DFT results

Calculations on Rh impurity at the bcc-Mo Σ13(431)[1̄11] STGB (substituting on the most open Mo site, one solute atom per 1.01 nm²) with r²SCAN (remark: this method missed its lab check) yield a solute binding energy relative to a substitutional site in bulk Mo, negative if bound of -0.38 eV.

With HSE06, we obtain for an O vacancy near the interface of orthorhombic HfO₂(100) on amorphous SiO₂ (0.4 Å into the orthorhombic HfO2 from interface 2, at a site bonded to 2 Hf) (remark: one site in one model; this method missed its lab check) a trap energy ET − EV for the 0/-2 transition, with respect to the a-SiO₂ valence band of 5.72 eV and a conduction band minimum of amorphous SiO₂ minus the (0/-2) charge transition level of 1.76 eV.

Calculations on the reaction La-O + HCl → La-Cl + H-O of one molecule with one La-O bond in a-LaAlO₃ (lowest found in a search over such bonds) with rev-vdW-DF2 on r²SCAN+rVV10 geometries (remark: the same calculation in r2SCAN+rVV10 missed its lab check on reaction energies; a learned potential made the glass; the search is unsure in glasses with a metal) yield a reaction energy ΔE referenced to the isolated molecule and the bare glass, negative if favorable of -1.36 eV.

With r²SCAN+rVV10, we obtain for aniline adsorbed on zinc-blende ZnS(110), with one H2S for each top Zn, a third of them split into SH and H (coverage 0.82 per nm², intact) (remark: not checked against measurements; at best metastable, as a reacted form is lower in r2SCAN+rVV10) an adsorption energy E_ads (negative = exothermic) of -0.62 eV.

Calculations on an O atom (neighbours Zn at 1.77 Å (which has 2 O), Zn at 1.91 Å (4 O), Zn at 1.92 Å (4 O); 3.07 Å from the defect) at an O vacancy (charge +2; the missing O was bonded to 1 Ga and 2 Zn; nearest metals Ga at 1.8 Å, Zn at 2.1 Å, Zn at 2.5 Å, Zn at 3.2 Å and Zn at 3.6 Å) in amorphous gallium-zinc oxide (1:5 Ga:Zn) with HSE06 ΔSCF on r²SCAN geometries (remark: not checked against measurements; a learned potential made the glass; without the cell's charged background, about 0.2 eV higher per unit of positive charge) yield a XPS chemical shift ΔEb of the O 1s level relative to its mean in the defect-free film of -0.25 eV.

With HSE06 on r²SCAN geometries, we obtain for an In atom (bonded to 5 O; 3.97 Å from the defect) at two interstitial H from a split H2 (charge 0; as one H on metal and a hydroxyl; the metals nearest to either H are Zn at 1.6 Å, Zn at 1.7 Å, In at 2.6 Å, Zn at 2.6 Å and In at 2.6 Å) in amorphous indium-zinc oxide (2:1 In:Zn) (remark: such values missed their lab check, which had only other elements; a learned potential made the glass) a C_Q (e²qQ/h) of ¹¹⁵In of -70 MHz.

Calculations on an O atom (bonded to 1 Si at 1.66 Å and 3 Al at 1.96 to 2.05 Å; bonded to the added Si; 3.2 Å into the amorphous Al2O3 from the electrode's outer plane) at Si on Al's site (3.1 Å into the amorphous Al2O3 from the electrode's outer plane) in a stack of amorphous Al2O3 between W(110) electrodes with 6.2 more O per nm² with PBEsol ΔSCF on r²SCAN geometries (remark: atoms' shifts narrowly missed their lab check; one small model of the interface; the stack has a lower, rebuilt form; includes a wider rearrangement of the stack; the oxide's binding energies are probably too high) yield an O 1s XPS peak position in binding energy (EF = 0, calibrated to one measured peak) of 533.17 eV.

With PBEsol (partly with r²SCAN force constants) + T-matrix and Boltzmann transport, we obtain for a Crᵢ center in cubic gallium(III) arsenide (charge +1, 5 unpaired electrons, no free-carrier scattering, 1e20 defects/cm³) (remark: the same calculation in r2SCAN missed its lab check on dopants that give free carriers; the defect's scattering is probably a little low; leaves out scattering by the defect's spin or reorientation) a phonon thermal conductivity at room temperature including only the defect's force-constant perturbation and not its mass of 25.6 W/(m K).